At the r2SCAN meta-GGA level, the (2-1-11) surface of FeCo2Pd6 in P-31m shows a surface energy per unit area of 1.53 J/m².
At the r2SCAN meta-GGA level, Ti13Ta2NbN16 in P4/mmm shows a volume per atom of 9.7 Å³/atom.
According to r2SCAN+rVV10, the (01-13) surface of In5Te in P-3m1 has a surface energy per unit area of 0.48 J/m².
According to r2SCAN meta-GGA, SrRuSi2 in Cmcm has a crystal density of 5.20 g/cm³, a decomposition energy (negative if stable) of 46 meV per atom, a cohesive energy per atom of 4.95 eV atom⁻¹ and a N(E_F) of 0.54 per eV per atom.
According to r2SCAN meta-GGA, a Zr2CdO(10-10) slab in P63/mmc has a work function of 3.80 eV.
According to r2SCAN+rVV10, Al2Te2S in Cc has a shear modulus μ of 19 GPa and an E of 47 GPa.
According to r2SCAN+rVV10, a Fr2Au(0001) slab in P-3m1 has a surface energy per unit area of 0.10 J/m².
At the r2SCAN meta-GGA level, CrMn11P23N in P1 shows a K_0 of 123 GPa.
At the HSE06 hybrid DFT level, NaHoO2 in R-3m (remark: 4f levels left out) shows a calculated smallest direct band-gap energy E_g,dir of 5.87 eV.
According to RPBE, a Cr11Se18(001) slab in P2/m (slab: large) has a DFT-RPBE adsorption energy E_ads of H of -0.19 eV, a RPBE adsorption energy of OH of 0.94 eV and a ΔE_H* − ΔE_OH* from RPBE of -1.13 eV.
According to the study of a defect (r2SCAN, against HSE06's band edges), hydrogen in an interstitial position (H_i) in Ge3Ir2Te3 in R-3 has a defect formation energy (DFE) with E_F at the center of the band gap, under defect-favoring growth conditions of 1.20 eV.
At the r2SCAN meta-GGA level, V24Si24SbAs22Te in P4mm shows a total magnetic moment per atom of 0.00 μ_B/atom.
At the r2SCAN+rVV10 level, the (0001) surface of Sr3Ca2As3 in P63/mcm shows a surface energy per unit area of 0.71 J/m².
According to r2SCAN meta-GGA, a CaCu5-type ThFe5(11-22) slab has a surface energy per unit area of 2.07 J/m².
According to r2SCAN+rVV10, Na5Al32Ge4 in P-4m2 has a total magnetic moment per atom of 0.00 μ_B/atom.
According to r2SCAN meta-GGA, CoNiGeAs in Pmn21 has a K_0 of 152 GPa.
According to r2SCAN meta-GGA, a Co3Be2Al(01-12) slab in P-3m1 (non-spin-polarized) has a work function of 4.40 eV.
At the r2SCAN meta-GGA level, ScZr3C2 in R-3m shows a formation enthalpy of -0.69 eV atom⁻¹.
At the HSE06 hybrid DFT level, BaSr3Cu12O16 in Immm shows a calculated E_gap of 2.77 eV.
According to r2SCAN meta-GGA, Zr2Cu2GeSi in P21/m has a mean E_vac for a set of vacancies of 1.90 eV.
According to r2SCAN meta-GGA, MgIn2N2 in R-3m has a shear modulus μ of 63 GPa and an E of 160 GPa.
At the r2SCAN meta-GGA level, MgNi8Pt19Ag8 in P-3m1 shows a formation enthalpy of -0.14 eV atom⁻¹.
According to r2SCAN+U, scaled to measurement, Ca2LaCd2Ge2O8(AsO4) in Ibca has a Mn²⁺ emission energy (r2SCAN+U) of 1.74 eV.
At the r2SCAN meta-GGA level, Ag16Cd7TcSi8Te8Se24 in Cm shows a K_0 of 47 GPa.
According to r2SCAN meta-GGA, LiSr4Pt6AlF36 in P1 has a crystal density of 5.23 g/cm³, a decomposition energy (negative if stable) of 36 meV per atom and a cohesive energy per atom of 4.11 eV atom⁻¹.
At the the study of a defect in HSE06 (with r2SCAN's lattice and size correction) level, O vacancy in LiNbTeO6 in R3 shows a HSE06 donor ionization energy of 1.69 eV and a HSE06 energy separation between the deepest anion vacancy level and the nearer band edge of 1.69 eV.
According to HSE06+D3, a neutral sulfur vacancy (V_S) in Y4Bi2S9 in C2/m (sulfur chemical potential at its upper limit) has a defect formation enthalpy ΔH_f of 3.24 eV.
According to r2SCAN meta-GGA, a BiSc3Ge6Te12(01-1) slab in P-1 has a surface energy per unit area of 0.25 J/m².
According to r2SCAN, with faces that a learned potential relaxed and DFT didn't, HfGeTe in P4/nmm has an energy of formation of a 5 nm nanocrystal based on surface slabs optimised with an ML potential instead of DFT of -0.605 eV atom⁻¹.
At the HSE06 hybrid DFT level, Sr2SnO3 in P21/c shows a calculated E_gap of 2.78 eV.
According to r2SCAN meta-GGA, Mo2GeC in P63/mmc has a total magnetic moment per atom of 0.00 μ_B/atom.
According to r2SCAN meta-GGA, CsSc2Zr2N5 in Cmmm has a K_0 of 155 GPa.